Calculated properties

We ran rev-vdW-DF2 on the reaction SiBr3I* → SiBr2I* + Br* on Si-terminated TaSi2(10-12) and found that its Br-Si distance in the transition state (breaking bond) is 2.55 Å, its magnitude of the transition state's imaginary frequency (rigid slab) is 48 cm-1, its net Bader charge on the adsorbate in the transition state is -0.39 e and its zero-point correction to the forward barrier is -0.02 eV.